| Crystal | Symmetry | Theory | Photon energy hν at the 1 per micron onset of direct absorption [eV] | Theoretical onset energy in excess of the band gap Eg [eV] | Photon energy hν at the 10 per micron onset of direct absorption [eV] | Direct optical absorption coefficient α at λ = 589 nm [per μm] | Ideal solar cell efficiency for a 0.5 μm thick absorber with direct absorption only [%] |
|---|---|---|---|---|---|---|---|
| Rb3Mn2Cl2F5 | I4/mmm | r2SCAN+U shifted to the HSE06 gap | 6.43 | 0.82 | 7.32 | 0.00 | 0.0 |
| KMoO3F | P2_1/m | r2SCAN shifted to the HSE06 gap | 4.78 | 0.01 | 4.86 | 0.00 | 0.0 |
| K2NaScBr6 | P21/c | r2SCAN+rVV10 shifted to the HSE06 gap | 4.81 | 0.03 | 4.88 | 0.00 | 0.0 |
| RbNaSnF6 | P-31c | r2SCAN shifted to the HSE06 gap | 8.33 | 0.39 | 8.59 | 0.00 | 0.0 |